DFT results

initially bare Si0.5Ge0.5(100), with buckled dimers (p(2×2)), after adsorbing 6.5 HF per nm², 1.23 nm² cell by r2SCAN+rVV10 (remark: a rebuilt layer, which a real surface needn't reach; one random arrangement of the alloy) → pre-modification mean Bader charge of surface Si that becomes bonded to 1 added H 0.14 e, mean back-bond length before the modification step for surface silicon that takes up 1 added H (only bonds to germanium and silicon that remain intact) 2.384 Å, post-modification mean length of intact back-bonds to Ge and Si at surface Si sites with 1 added H 2.359 Å
Sr-doped m-ZrO₂ (P21/c), 3.12 cat% Sr, with 1.56% compensating O vacancies, epitaxial constraint: polar phase (001), biaxial strain -3%, orientation of lowest energy for this phase, 1 SQS, Zr₃₁SrO₆₃ by r2SCAN+rVV10 (remark: not checked against measurements) → energy relative to the polar o-phase (Pca2_1) film -13.1 meV per formula unit
BCl* dissociation to B* and Cl* on the Rh(211) surface by harmonic transition-state theory on r2SCAN+rVV10//rev-vdW-DF2 (remark: the same calculation in rev-vdW-DF2 missed its lab check on barriers; the slab's lower magnetic state isn't used) → lg(k_fwd/s⁻¹) at 200 °C 10.1, lg(k_fwd/s⁻¹) at 300 °C 10.5, lg(k_fwd/s⁻¹) at 400 °C 10.8, 300 °C reverse rate constant per site at unit coverages, log10(k/s⁻¹) 4.3
amorphous multicomponent oxide with In, Ga and Zn cations in a mole ratio of 1:3:6, O atom (bonded to 1 In, 1 Ga and 2 Zn at 1.81 to 2.34 Å), quenched sample no. 4, free of defects by HSE06 on r2SCAN geometries (remark: such values missed their lab check; a learned potential made the glass) → ¹⁷O NMR quadrupolar coupling parameter C_Q -3.87 MHz
rearranged form of fluorinated rutile TiO2(110), with terminal F and bridging F, after replacing 0.9 O per nm² by 2 F each, reaction O(surface) + F2(g) → 2 F(surface) + 1/2 O2(g), 1.15 nm² cell by rev-vdW-DF2//r2SCAN+rVV10 (remark: not checked against measurements; sensitive to the slab's thickness) → mean ΔE_rxn from zero up to this coverage -3.99 eV
NiSi (nickel monosilicide) (Pnma, no. 62), substitutional Zr impurity at the Si site by DFT (PBEsol) (remark: not checked against measurements) → relative formation energy of Zr (most stable site = 0) under extreme Ni-rich conditions, at which a native defect forms at no energy cost 0.00 eV, relative formation energy of Zr (most stable site = 0) under extreme Si-rich conditions, at which a native defect forms at no energy cost 1.42 eV, defect formation energy relative to the lowest-energy Zr site, with chemical potentials halfway between their extremes 0.00 eV
rutile SnO2 (P42/mnm), Si on Sn's site by DD-RSH-CAM (remark: the carriers may be the host's own; a charge may not be stable; the host's gap may be too wide) → (+/2+) double donor level above the valence band 1.13 eV, (+/2+) double donor level below the conduction band 3.01 eV
non-crystalline InGaZnO₄, Ga atom (bonded to 4 O; to 5 O without the defect; 3.60 Å from the defect) at interstitial H (charge -1; as a hydroxyl; nearest metals Ga at 2.4 Å, Ga at 2.6 Å, Zn at 2.9 Å, In at 2.9 Å and Zn at 3.0 Å) by HSE06 on r2SCAN geometries (remark: such values missed their lab check; a learned potential made the glass; it may ionize in a larger cell; metals trap two of the electrons, and in HSE06 such forms are almost never as stable as charge +1; includes a lasting rearrangement of the glass) → quadrupole interaction constant C_Q of the ⁷¹Ga nucleus -12.9 MHz
SiO₂(0001) (α-quartz, 9.7 geminal SiOH/nm²), etch step (*O)2Si(OH)2 + HCOOH(g) → (*O)Si(OCHO)(OH)2 + *OH (HCOOH breaking the Si-O back bond), simulation cell of 1.44 nm² by r2SCAN+rVV10 (remark: not checked against measurements) → adsorption energy E_ads before reaction (negative = exothermic) -0.61 eV, product energy minus the sum of the isolated reactant energies 1.02 eV, relative energy of the product at the best site found (separated reactants as zero) 0.17 eV
methanol on the bare GaAs(110) surface, associative (non-dissociative) adsorption at 0.74 nm⁻² by RPBE-D3//r2SCAN+rVV10 (remark: the same calculation in r2SCAN+rVV10 missed its lab check) → adsorbate binding energy Eb (more negative = stronger binding) -0.75 eV
bare W(110) surface, reaction Ta(NMe2)5 → Ta(NMe2)4* + NMe2* (Ta(NMe2)5 = pentakis(dimethylamido)tantalum) at a full inhibitor layer of acetic acid (bound by AcOH → C2H3O2* + ½ H2; 7.4 per nm²), less one molecule per cell,, A = 1.48 nm² per cell by rev-vdW-DF2//r2SCAN+rVV10 (remark: not checked against measurements; from a constrained structure, not a true saddle; the inhibitors move aside, over an unknown barrier) → apparent barrier (transition state vs. separated reactants) 6.46 eV, energy barrier with respect to the adsorbed state 6.97 eV, transition-state destabilization by the inhibitor (positive if raised), inhibited minus uninhibited surface at their respective best sites 8.49 eV
bare m-ZrO₂(1̄11) surface, Cl atom (bonded to 2 Zr of the surface) of reacted SiH2Cl2 (split into ClH2Si (on O and Zr) and Cl (on Zr)), 0.75 nm⁻² coverage by PBEsol ΔSCF on r2SCAN+rVV10 geometries (remark: its lab check passed, but had no case like this; other products may be lower) → Cl 2p3/2 binding energy (referenced to the vacuum level of the adsorbate-free surface, calibrated to one measured line) 203.38 eV
amorphous multicomponent oxide with In, Ga and Zn cations in a mole ratio of 3:2:1, In atom (neighbours O at 2.06, 2.08, 2.18 and 2.36 Å; H at 1.73 Å; nearest metal Zn at 2.93 Å; 1.73 Å from the defect) at an O vacancy holding two H (charge 0; as two H on metals; the missing O was bonded to 2 In and 1 Zn; nearest metals In at 2.0 Å, Zn at 2.3 Å, In at 2.4 Å, Ga at 2.8 Å and Ga at 3.4 Å) by HSE06 on r2SCAN geometries (remark: such values missed their lab check, which had only other elements; a learned potential made the glass) → ¹¹⁵In quadrupolar coupling constant C_Q -462 MHz, ηQ 0.64
MgO (magnesia) (Fm3̄m, no. 225), H interstitial defect by r2SCAN meta-GGA → distance between H and its nearest neighbor O in the +1 charge state 0.96 Å, distance between H and its nearest neighbor Mg in the -1 charge state 1.74 Å
orthorhombic Hf0.5Zr0.5O2(100) on amorphous SiO2, model's 2 O atoms bonded to one Si and one Zr in the amorphous SiO2 in a stack by PBEsol on HSE06 geometries (remark: atoms' shifts narrowly missed their lab check; one small model of the interface; the alloy is an ordered stand-in; includes this model's interface dipole) → mean initial-state O 1s binding-energy shift (relative to the mean line inside the orthorhombic Hf0.5Zr0.5O2) -0.60 eV, lowest initial-state O 1s binding-energy shift (relative to the mean line inside the orthorhombic Hf0.5Zr0.5O2) -1.04 eV, highest initial-state O 1s binding-energy shift (relative to the mean line inside the orthorhombic Hf0.5Zr0.5O2) -0.17 eV
the gas-phase dissociative electron attachment e⁻ + HfCp2Br → HfCp2⁻ + Br by PBE0-D3(BJ)//ωB97X-D3(BJ) (remark: not checked against measurements) → thermochemical reaction threshold ΔE(0 K) 4.45 eV
(2×2)-O_fcc/Ir(111) at θ_O = 0.25, Ta atom (bonded to 5 N) of intact adsorbed Ta(NMe2)5, 0.98 nm⁻² coverage by r2SCAN ΔSCF on r2SCAN+rVV10 geometries (remark: its lab check passed, but had no case like this; its calibration, in a metal, may not carry over; at best metastable, as a reacted form is lower; less sure for a transition metal in a compound) → EB(Ta 4f7/2) (EF = 0, calibrated to one experimental line) 24.42 eV
bare Si(100), with buckled dimers (p(2×2)), Si atom (bonded to 2 C and 2 Cl) of intact adsorbed SiMe2Cl2, coverage 0.85 per nm² by r2SCAN ΔSCF on r2SCAN+rVV10 geometries (remark: its lab check passed, but had no case like this; at best metastable, as a reacted form is lower; less sure, as electrons probably drifted into a level that the hole pulls down) → Si 2p3/2 binding energy (referenced to the vacuum level of the adsorbate-free surface, calibrated to one measured line) 107.72 eV, Si 2p3/2 chemical shift referenced to the substrate's own Si 2p3/2 line 3.47 eV, final-state term of ΔEB(Si 2p3/2) relative to the substrate peak 1.51 eV
WOI₂ adsorbed on Si-terminated t-WSi₂(112) by r2SCAN+rVV10//rev-vdW-DF2 (remark: the same calculation in rev-vdW-DF2 missed its lab check; the surface itself rearranges; some starts fell apart, so it may be short-lived) → adsorption energy ΔE_ads (exothermic negative) -4.88 eV, formation energy ΔEf with respect to solid tungsten and gaseous HI, H₂O and H₂ -3.41 eV
bare RuAl(110), O atom (in CO; bonded to C; one of 2 alike) of reacted dicobalt hexacarbonyl tert-butylacetylene (split into C10H9Co2O4 (on Al and Ru), 2 × CO (on Ru) and H (on Ru)), coverage 1.00 per nm² by r2SCAN ΔSCF on r2SCAN+rVV10 geometries (remark: not checked against measurements; other products may be lower) → core-level O 1s binding-energy shift (relative to O bonded to C in gaseous CCTBA, after adding the adsorbate-free surface's work function) -3.13 eV, initial-state part of the O 1s shift (relative to O bonded to C in gaseous CCTBA, after adding the adsorbate-free surface's work function) -0.80 eV, final-state (screening) part of the O 1s shift (relative to O bonded to C in gaseous CCTBA, after adding the adsorbate-free surface's work function) -2.33 eV
amorphous In-Zn oxide (In:Zn = 1:1), In atom (bonded to 5 O; 3.05 Å from the defect) at interstitial H (charge -1; as a hydroxyl; nearest metals In at 2.6 Å, In at 2.6 Å, Zn at 2.7 Å, In at 2.7 Å and Zn at 2.7 Å) by r2SCAN meta-GGA (remark: not checked against measurements; a learned potential made the glass; the structure isn't a minimum in HSE06; it may ionize in a larger cell; metals trap two of the electrons, and in HSE06 such forms are almost never as stable as charge +1; includes a lasting rearrangement of the glass; without the cell's charged background, about 0.2 eV higher per unit of positive charge; with the core hole its sign may differ) → initial-state contribution to the In 1s binding energy shift from the average over In atoms in the defect-free film 0.41 eV, change in the atom's initial-state In 1s binding energy on introducing the defect -0.16 eV
Hf₀.₅Zr₀.₅O₂ in the polar orthorhombic (Pca2₁) phase with anion-site N (3.12%) and compensating vacancies on 1.56% of the O sites, stress-free, one SQS (Hf₁₆Zr₁₆O₆₁N₂), homogeneous switching, polar layers become spacers and spacers become polar by HSE06 on r2SCAN+rVV10 geometries (remark: not checked against measurements) → polarization switching barrier 62.7 meV per formula unit
fluorine-passivated α-Al₂O₃(0001) with 15.3 fluorine atoms per nm², ligand transfer F* + SiCl2(CH3)2 → Cl* + SiFCl(CH3)2, which hands Cl to a top Al atom (originally bonded to 3 O and 3 F), surface area of 1.37 nm² per cell by r2SCAN+rVV10 (remark: not checked against measurements; a surface atom is also pulled from its site) → energy of reaction from the isolated reactants to the adsorbed products, without desorption 1.49 eV
gas-phase dissociative electron attachment e⁻ + Bi(NMe2) → Bi + NMe2⁻ by CCSD(T)//ωB97X-D3(BJ) (remark: not checked against measurements; a ground state's spin is unsure) → thermochemical reaction threshold ΔE(0 K) 0.95 eV
the gas-phase dissociative electron attachment e⁻ + SnClBr2 → SnClBr⁻ + Br by CCSD(T)//ωB97X-D3(BJ) (remark: not checked against measurements) → thermochemical reaction threshold ΔE(0 K) -0.34 eV
gaseous RhCp(C2Me2)⁺, doublet, cation of: (2-butyne)(cyclopentadienyl)rhodium by ωB97X-D3(BJ) → shortest Rh–C bond length (central atom to ligand) 2.042 Å, maximum Rh–C distance (central atom to ligand) 2.233 Å, C2Me2-Rh-Cp angle 153 degrees
amorphous multicomponent oxide with In, Ga and Zn cations in a mole ratio of 1:1:2, Zn atom (bonded to 4 O; 3.18 Å from the defect) at an O vacancy (charge +2; the missing O was bonded to 2 In and 2 Zn; nearest metals In at 2.0 Å, Zn at 2.4 Å, In at 2.5 Å, Zn at 3.2 Å and Zn at 3.3 Å) by LAK on r2SCAN geometries (remark: such values missed their lab check; a learned potential made the glass; includes a lasting rearrangement of the glass) → ⁶⁷Zn quadrupolar coupling constant C_Q -10.6 MHz
bare Mo(110) surface, reaction MoOCl4 → MoCl4* + O* at a full inhibitor layer of acetylacetone (enol) (bound by Hacac → C5H7O2* + ½ H2; 3.3 per nm²), surface cell area 1.54 nm², p = 10 Pa by transition-state theory on rev-vdW-DF2//r2SCAN+rVV10 (remark: not checked against measurements; each molecule is taken to wait as the bound ion; from a constrained structure, not a true saddle; the adsorbed precursor is ionized, so this holds only at about one per cell; the inhibitors move aside, over an unknown barrier; with estimated vibrations) → log10(k/s⁻¹) from the adsorbed state at 400 °C 1.4
the gas-phase dissociative ionization e⁻ + nBuOH → CH3CH2CH2CH2O + H⁺ + 2 e⁻, parent molecule: 1-butanol by B2GP-PLYP-D3(BJ)//ωB97X-D3(BJ) (remark: this method's mean absolute error is over its lab check's limit) → thermochemical reaction threshold ΔE(0 K) 17.89 eV
bcc Ta(110)/fcc Cu(111) interface, written bottom/top, 10:14 surface unit cells matched, mismatch strain up to 1.6%, each crystal twisted by 9° from the previous one (close-packed rows) by r2SCAN meta-GGA (remark: this method missed its lab check; an idealized interface) → work of adhesion between the lower Ta and the upper Cu 3.51 J/m^2
isolated slab with 6 metal-atom layers built from bulk ferroelectric Pca21 Hf₀.₅Zr₀.₅O₂ in the (100) orientation, c-axis polarization, alternating hafnium and zirconium planes, H₂O uptake of 1 per 26 Å² per side by HSE06 on r2SCAN+rVV10 geometries (remark: not checked against measurements) → ΔE vs. bulk m-phase (P21/c) and free H₂O at 0 K 170.0 meV per cation, energy of the parent bulk crystal relative to the bulk monoclinic (P21/c) phase 66.5 meV per cation
removal of one fluorine atom from an isolated SiFCl molecule to leave SiCl by B2GP-PLYP-D3(BJ)//ωB97X-D3(BJ) (remark: not checked against measurements) → bond dissociation energy at 0 K 6.28 eV